First-principles data

## tetragonal Sc₂La₂Si₂N [I4/mmm]
r2SCAN results
mean Bader charge (La): 1.39 e
mean Bader charge (Sc): 1.63 e
mean Bader charge (Si): -2.08 e
mean Bader charge (N): -1.89 e

## monoclinic Sr₃Tl₂Cl₈ [C2/m]
r2SCAN+rVV10 results
mean Bader charge (Tl): 0.78 e
mean Bader charge (Sr): 1.62 e
mean Bader charge (Cl): -0.80 e

## tetragonal Au₂CeSi₂ [I4/mmm]
r2SCAN results
mean Bader basin volume (Ce): 20.4 Å³
mean Bader basin volume (Au): 21.8 Å³
mean Bader basin volume (Si): 15.8 Å³

## monoclinic ScBi₂Li₃S₆ [C2/m]
r2SCAN results
calculated least direct gap: 2.42 eV
calculated band gap with spin-orbit coupling: 1.53 eV

## cubic V₂TiO₇ [Pa3̄]
r2SCAN results
mean Bader charge (Ti): 2.43 e
mean Bader charge (V): 2.32 e
mean Bader charge (O): -1.01 e

## orthorhombic Zn₆Cu₆La [Immm]
r2SCAN results
width of hyperbolic range: 0.00 eV
mean interband ε2 from 800 to 2500 nm: 58

## orthorhombic IrCoGe [Pnma]
r2SCAN results
states at the Fermi level per eV per atom of its element (Co 3d): 0.77
states at the Fermi level per eV per atom of its element (Ir 5d): 0.38
states at the Fermi level per eV per atom of its element (Ge 4s): 0.027
states at the Fermi level per eV per atom of its element (Ge 4p): 0.17

## monoclinic LiGdC₂O₆ [C2/c]
r2SCAN results
electrons per atom (filled shells, O 2p): 4.8
band centre from the valence band top (filled shells, O 2p): -3.23 eV

## Cs2PbGeBr6 [Fm-3m]
r2SCAN+rVV10 results
electron effective mass: 0.24 m_e

## triclinic FeVP₄O₁₄ [P1]
r2SCAN+U results
electrons per atom (filled shells, Fe 3d): 5.6
band centre from the valence band top (filled shells, Fe 3d): -5.58 eV
electrons per atom (filled shells, V 3d): 2.8
band centre from the valence band top (filled shells, V 3d): -4.55 eV
electrons per atom (filled shells, P 3p): 1.1
band centre from the valence band top (filled shells, P 3p): -5.48 eV

## hexagonal Ni₂MgSi [P6₃/mmc]
r2SCAN results
volume: 13.2 Å³/atom

## FrCuCl6 [P-1]
HSE06 results
calculated least direct gap: 1.96 eV
calculated band gap with spin-orbit coupling: 1.78 eV
calculated least direct gap with spin-orbit coupling: 1.95 eV

## hexagonal CoSc₆As₂ [P6̄2m]
r2SCAN results
mean Bader charge (Sc): 1.28 e
mean Bader charge (Co): -3.33 e
mean Bader charge (As): -2.18 e

## orthorhombic Zn₃Rh₂Ca₃ [Pnma]
r2SCAN results
resistivity times mean free path along worst axis: 32.3 ×10⁻¹⁶ Ω m²

## trigonal CrCaNaCl₆ [P3̄1c]
r2SCAN+U+rVV10 shifted to the HSE06 gap results
refractive index at 589 nm (across c): 1.81
refractive index at 589 nm (along c): 1.79

## orthorhombic Ga₃RhZr₃ [Cmcm]
r2SCAN results
field gradient Vzz (Rh): 4.43 ×10²¹ V/m²
field gradient's asymmetry (Rh): 0.77

## SrMn3(CO3)4 [R32]
r2SCAN+U results
electrons per atom (filled shells, Mn 3d): 5.2
band centre from the valence band top (filled shells, Mn 3d): -2.29 eV
electrons per atom (filled shells, C 2p): 1.4
band centre from the valence band top (filled shells, C 2p): -7.25 eV
electrons per atom (filled shells, O 2p): 4.9
band centre from the valence band top (filled shells, O 2p): -4.43 eV

## rhombohedral Zn₈ScY₃ [R3m]
r2SCAN results
states at the Fermi level per eV per atom of its element (Y 4d): 1.04
states at the Fermi level per eV per atom of its element (Sc 3d): 1.44
states at the Fermi level per eV per atom of its element (Zn 3d): 0.012

## monoclinic SnMg₃Na₂As₄ [Cm]
r2SCAN+rVV10 results
electrons per atom (filled shells, Sn 5s): 1.3
band centre from the valence band top (filled shells, Sn 5s): -7.99 eV
electrons per atom (filled shells, Sn 5p): 2.3
electrons per atom (filled shells, As 4s): 1.7
band centre from the valence band top (filled shells, As 4s): -10.07 eV
electrons per atom (filled shells, As 4p): 4.5

## triclinic CoZnP₂O₇ [P1̄]
r2SCAN+U shifted to the HSE06 gap results
onset of direct absorption at 1 per μm: 5.47 eV
calculated onset above band gap: 0.58 eV
onset of direct absorption at 10 per μm: 7.05 eV
direct absorption at 589 nm: 0.00 per μm
efficiency of an ideal solar cell 0.5 μm thick by direct absorption: 0.0 %

## AgAuIn2 [Amm2]
r2SCAN results
volume: 21.1 Å³/atom

## Au3In [I4/mmm]
HSE06 results
calculated band gap: 0.00 eV

## monoclinic RhAuSe₄ [P2/m]
HSE06 results
calculated band gap: 0.39 eV

## Li4Ni3Fe(PO4)4 [Pm]
HSE06 results
calculated least direct gap: 3.34 eV